{"formula": "V3Cr2", "sg": "I4/mmm", "xc": "r²SCAN", "lattice constant a [Å]": 2.911, "lattice constant c [Å]": 14.60, "density [g/cm³]": 6.896, "mean distance to the nearest neighbour [Å]": 2.491}
{"formula": "BaIPb", "sg": "R-3m", "xc": "r2SCAN+D3(BJ)", "lattice constant a [Å]": 4.959, "lattice constant c [Å]": 36.97, "density [g/cm³]": 5.966, "mean distance to the nearest neighbour [Å]": 3.317}
{"formula": "BaCa2MgO8Si2", "sg": "P-3m1", "xc": "r²SCAN", "lattice constant a [Å]": 5.430, "lattice constant c [Å]": 6.784, "density [g/cm³]": 4.083, "mean distance to the nearest neighbour [Å]": 1.823}
{"formula": "Ga5InP6", "sg": "Pmm2", "xc": "GGA-PBEsol", "lattice constant a [Å]": 3.893, "lattice constant b [Å]": 11.71, "lattice constant c [Å]": 5.504, "density [g/cm³]": 4.298, "mean distance to the nearest neighbour [Å]": 2.368, "shortest distance from In to its first shell of neighbours [Å]": 2.497}